Calculations on a nonpolar o-phase (Pbcn) Hf₀.₅Zr₀.₅O₂ (100) film with 6 layers of metal ions and vacuum on both sides (alternating Hf/Zr planes, 2 F substituting for each of 1 O per 30 Å² per side, indexed to a 4.9 × 5.7 × 5.2 Å cell) with r2SCAN+rVV10 (remark: not checked against measurements; the k-mesh can miss a band edge) yield an ionization energy averaged over both surfaces of 8.62 eV, an EA (average of both surfaces) of 3.55 eV and a calculated electronic band gap (counting any surface states) of 5.1 eV. With r2SCAN on HSE06 geometries, we obtain for an Os-for-Ga substitution (Os_Ga) in wurtzite GaN (charge +2, spin 1/2, about Cs symmetry, nucleus: N with 1 Os at 1.88 Å and 3 Ga at 2.02 to 2.06 Å, 1.88 Å from the atom with the most spin, mean of 2 alike) a ¹⁴N NQCC of 0.80 MHz and an atomic spin population (Voronoi partitioning) of 0.077 electrons. Calculations on 1H-WSe₂ monolayer (free-standing) with two nearest-possible Se vacancies on opposite faces, plus one Ar atom (at the transition state for permeation) with RPBE-D3(0) on r2SCAN+rVV10 geometries (remark: bonds of the sheet break open; new bonds form within the sheet) yield a magnitude of the strongest oppositely oriented atomic moment, PAW-sphere integration of 0.23 Bohr magnetons and a largest local magnetic moment (magnitude, within the PAW sphere) of 0.23 Bohr magnetons. Calculations on an In atom (bonded to 5 O at 2.08 to 2.34 Å) in amorphous oxide with a metal composition of In:Ga:Zn = 1:4:1 (quenched sample no. 4, free of defects) with r2SCAN (remark: such values missed their lab check, which had only other elements; a learned potential made the glass) yield a ¹¹⁵In nuclear quadrupole coupling constant (C_Q) of -260 MHz and a quadrupolar asymmetry of 0.74. Calculations on an O atom (bonded to 1 H at 1.01 Å, 1 Si at 1.65 Å and 1 Hf at 2.24 Å; bonded to the added H; 0.2 Å into the amorphous HfO2 from the interface) at interstitial H (charge +1; 0.1 Å into the amorphous SiO2 from the interface) in a stack of amorphous HfO2 on amorphous SiO2 with PBEsol ΔSCF on HSE06 geometries (remark: atoms' shifts narrowly missed their lab check; one small model of the interface) yield an O 1s BE shift (reference: mean peak position inside the amorphous HfO₂, defect absent) of 2.47 eV, an O 1s core-level shift in the initial-state approximation, relative to the average for atoms inside the amorphous HfO₂ in the absence of the defect of 1.24 eV and a ΔBE(O 1s), final-state component, w.r.t. avg. BE inside defect-free a-HfO₂ of 1.23 eV. With DD-RSH-CAM, we obtain for a Mn-for-Al substitution (Mn_Al) in α-AlF₃ (remark: this charge state isn't settled) a shortest Mn–F bond length, q = +4 of 1.69 Å, a distance of the Mn atom from the lattice site, charge +4 of 0.20 Å, a shortest Mn–F bond length, q = +2 of 1.76 Å, a distance of the Mn atom from the lattice site, charge +2 of 0.01 Å, a shortest Mn–F bond length, q = +1 of 1.76 Å and a distance of the Mn atom from the lattice site, charge +1 of 0.00 Å. Calculations on an N dangling bond (backed by two Si and one Ga) with added F near the interface of Si3N4 on the polar faces of GaN (1.1 Å into the amorphous Si3N4 from interface 1, the Ga face, (0001), of GaN against Si3N4) with HISS (remark: one site in one model; a lower structure may be missing; the passivant doesn't stay bonded at the defect; the defect moves or rebonds away from this site; the same calculation in HSE06 missed its lab check) yield a -1/-2 CTL relative to the GaN VBM of 2.25 eV. With harmonic transition-state theory on rev-vdW-DF2, we obtain for WOCl₄* → WOCl₃* + Cl* on the Si-terminated tetragonal WSi₂(112) surface with 4.8 CH₃/nm² preadsorbed (slab cell with a surface area of 1.24 nm²) (remark: this method missed its lab check on clean surfaces' barriers; the surface itself rearranges; the layer rearranges into a higher form than its reference, and a lower one may exist; DFT didn't follow the whole path; may be too fast, as any rise to the separated fragments isn't counted) a log10 of the reactive sticking probability at 300 °C, assuming no blocking by the layer of -11.7.